When MgRh2IrO6 in R3 is calculated with hybrid DFT (HSE06), the calculated E<sub>g</sub>^dir is 1.81 eV.
We ran r²SCAN shifted to the HSE06 gap + spin-orbit coupling on double perovskite Pb<sub>2</sub>MgTeO<sub>6</sub> in Fm-3m and found that its optical absorption edge at 10 μm⁻¹ (direct transitions only) is 4.44 eV, its coefficient of direct absorption for 589 nm light is 0.00 per μm and its ideal solar cell efficiency for a 0.5 μm thick absorber with direct absorption only is 0.0 %.
When Ba<sub>2</sub>LaNbO<sub>6</sub> in C2/m is calculated with hybrid DFT (HSE06), the calculated energy gap is 4.58 eV.
We ran DFT (r2SCAN) on Gd<sub>2</sub>Ni<sub>2</sub>Cu in Immm and found that its worst-axis ρ<sub>0λ</sub> is 17.5 ×10⁻¹⁶ Ω m² and its degree of transport spin polarisation is -11 %.
When SrIrGe in P6<sub>3</sub>/mmc is calculated with DFT (r2SCAN), the abs(C<sub>Q</sub>) for Ge is 58.0 MHz and the maximum germanium nuclear quadrupole resonance (NQR) frequency is 9.67 MHz.
When MnH₂Cl₆ in C2/c is calculated with r²SCAN+U+rVV10, the N<sub>V</sub> (300 K) is 1.1e+20 cm^-3, the energy separation to the next valence band of the same spin is 0.09 eV and the magnitude of the VBM offset between spin channels is 0.03 eV.
We ran DFT (r2SCAN) on LaCuZn<sub>3</sub> in Cmcm and found that its energy width ΔE of the hyperbolic window is 0.00 eV and its average imaginary part of the interband relative permittivity (800–2500 nm) is 54.
When LiCoCl3 in P21/m is calculated with r²SCAN+U+rVV10 shifted to the HSE06 gap, the optical absorption edge at 1 μm⁻¹ (direct transitions only) is 4.65 eV, the calculated absorption onset relative to the band gap is 0.10 eV, the optical absorption edge at 10 μm⁻¹ (direct transitions only) is 4.82 eV, the coefficient of direct absorption for 589 nm light is 0.00 per μm and the ideal solar cell efficiency for a 0.5 μm thick absorber with direct absorption only is 0.0 %.
When LiGa<sub>2</sub>SbO<sub>6</sub> in C2/c is calculated with DFT (r2SCAN), the abs(C<sub>Q</sub>) for Ga is 27.7 MHz, the maximum gallium nuclear quadrupole resonance (NQR) frequency is 15.4 MHz, the EFG V<sub>zz</sub> (Sb) is -11.1 ×10²¹ V/m², the EFG asymmetry parameter η at the Sb site is 0.39, the abs(C<sub>Q</sub>) for Sb is 145 MHz and the maximum antimony nuclear quadrupole resonance (NQR) frequency is 42.4 MHz.
We ran DFT (r2SCAN) on BaAg<sub>4</sub> in Fmmm and found that its reflectivity for light of wavelength 450 nm is 66 %, its reflectivity for light of wavelength 550 nm is 66 %, its reflectivity for light of wavelength 633 nm is 58 % and its reflectivity for light of wavelength 650 nm is 60 %.
We ran hybrid DFT (HSE06) on Na<sub>3</sub>ScF<sub>7</sub> in Cm and found that its calculated energy gap is 0.00 eV.
We ran hybrid DFT (HSE06) on NiV<sub>2</sub>O<sub>6</sub>·4H<sub>2</sub>O in C2/c and found that its calculated E<sub>g</sub>^dir is 4.01 eV.
We ran DFT (r2SCAN) on AcAgHg2F8 in I-4m2 and found that its hull distance is 56 meV/atom, its cohesive energy E<sub>c</sub> is 3.67 eV per atom, its calculated density is 7.93 g cm⁻³ and its spin-orbit-corrected formation energy per atom is -2.455 eV per atom.
We ran DFT (r2SCAN) on LaFeTh<sub>2</sub>N<sub>5</sub> in I4/mcm and found that its La 5d orbital occupancy per atom is 1.3, its lanthanum 5d band centre (filled states only, Fermi level at zero) is -3.21 eV, its La 4f orbital occupancy per atom is 0.2, its lanthanum 4f band centre (filled states only, Fermi level at zero) is -2.19 eV, its Fe 3d orbital occupancy per atom is 6.0 and its iron 3d band centre (filled states only, Fermi level at zero) is -4.44 eV.
We ran DFT (r2SCAN) on Rh<sub>2</sub>VIn in P4/mmm and found that its C<sub>11</sub> is 324 GPa, its C<sub>12</sub> is 91.1 GPa, its C<sub>13</sub> is 163 GPa, its C<sub>33</sub> is 264 GPa, its C<sub>44</sub> is 93.3 GPa and its C<sub>66</sub> is 64.6 GPa.
When Ti<sub>3</sub>WMo<sub>2</sub>B<sub>4</sub> in Amm2 is calculated with DFT (r2SCAN), the mean Bader charge on titanium atoms is 1.25 e, the mean Bader charge on tungsten atoms is 0.37 e, the mean Bader charge on molybdenum atoms is 0.29 e and the mean Bader charge on boron atoms is -1.18 e.
We ran DFT (r2SCAN) on CaAuCdIn in Cmc2<sub>1</sub> and found that its mean Bader charge on calcium atoms is 1.40 e, its mean Bader charge on gold atoms is -1.28 e, its mean Bader charge on cadmium atoms is -0.09 e and its mean Bader charge on indium atoms is -0.03 e.
We ran DFT (r2SCAN) on CuIrSiS<sub>4</sub> in Imma and found that its ΔE(VB1–VB2) is 0.00 eV.
When Ru4Rh5 in I4/mmm is calculated with DFT (r2SCAN), the nearest-neighbour Ru–Ru distance is 2.58 Å and the nearest-neighbour Rh–Rh distance is 2.66 Å.
When H10B2N2 in Pc is calculated with r²SCAN + spin-orbit coupling, the r2SCAN E<sub>g</sub> w/ SOC is 6.60 eV.
When RbMoH<sub>2</sub>Cl<sub>8</sub> in P-1 is calculated with r²SCAN+U+rVV10, the effective mass of conduction electrons along a direction inclined 11° to the reciprocal lattice vector a* is 1.5 mₑ and the effective mass of electrons at an angle of 2° to the crystallographic b axis is 2.5 mₑ.
We ran DFT (r2SCAN) on Y<sub>2</sub>Ni<sub>17</sub> in R-3m and found that its Drude plasma frequency is 3.22 eV, its v<sub>F</sub>,rms is 2.17 ×10⁵ m/s, its electrical resistivity times electron MFP is 14.4 ×10⁻¹⁶ Ω m², its minimum plasma frequency is 3.19 eV, its ω<sub>p</sub>,max is 3.29 eV and its resistivity–mean free path product along the best axis is 13.3 ×10⁻¹⁶ Ω m².
When Ba<sub>3</sub>Ga<sub>5</sub> in P6<sub>3</sub>/mmc is calculated with DFT (r2SCAN), the absorptive part of the interband relative permittivity at 3 eV is 16 and the absorptive part of the interband relative permittivity at 5 eV is 4.3.
We ran DFT (r2SCAN) on Nb<sub>4</sub>Rh<sub>5</sub>As<sub>5</sub> in I-4 and found that its C<sub>11</sub> is 221 GPa, its C<sub>12</sub> is 125 GPa, its C<sub>13</sub> is 137 GPa, its C<sub>33</sub> is 216 GPa, its C<sub>44</sub> is 70.4 GPa and its C<sub>66</sub> is 55.7 GPa.